Simulation summary

| Crystal | System | Method | Remark | Result |
|---|---|---|---|---|
| amorphous InGaZnO4 with a low mass density of 5.53 g cm⁻³ | O atom (bonded to 1 Ga and 3 Zn; 3.14 Å from the defect) at an O vacancy holding one H (charge +1; as H on metal; the missing O was bonded to 1 In, 1 Ga and 1 Zn; nearest metals Zn at 1.9 Å, In at 2.1 Å, Ga at 2.7 Å, Zn at 3.4 Å and Zn at 3.4 Å) | r2SCAN | not checked against measurements; a learned potential made the glass; includes a lasting rearrangement of the glass; without the cell's charged background, about 0.2 eV higher per unit of positive charge; with the core hole its sign may differ | initial-state O 1s core-level binding energy shift relative to the O average in the defect-free film 0.85 eV; ΔE_B(O 1s, initial state) with respect to the same site in the defect-free cell 0.28 eV |
| SiO2(101) (α-cristobalite, single SiOH: 4.9 nm⁻²) | O atom (in C6H14O3V; bonded to C and V; one of 2 alike) of the adsorbed product of the step O-H* + VO(OiPr)3 → O-VO(OiPr)2* + iPrOH, coverage 0.61 per nm² | r2SCAN+rVV10 | the product may have lower forms | interatomic distance between bonded O and C atoms 1.44 Å; interatomic distance between bonded O and V atoms 1.74 Å; height h above the top non-H atom of the adsorbate-free slab 2.2 Å |
| Si | silicon self-interstitial adjacent to a substitutional indium atom, charge 0, spin 1/2, about Cs symmetry, nucleus: Si with 4 Si at 2.35 to 2.37 Å, 2.8 Å from the atom with the most spin | DD-PBE0 on HSE06 geometries | probably depends on the cell's size; the isotropic part lacks core polarization | ²⁹Si isotropic hyperfine coupling constant -84.0 MHz; anisotropic ²⁹Si hyperfine constant b (A∥ = a + 2b) 0.11 MHz |
| Ru(0001), with a quarter layer of O in hcp hollows (2×2) | reaction SiMe3(NMe2) → C5H14NSi* + H* (by C-H scission, on the surface's metal atoms; SiMe3(NMe2) = (dimethylamino)trimethylsilane), 1.01 nm² cell | RPBE//r2SCAN+rVV10 | not checked against measurements | adsorbed-product state energy with respect to the isolated reactants 0.86 eV |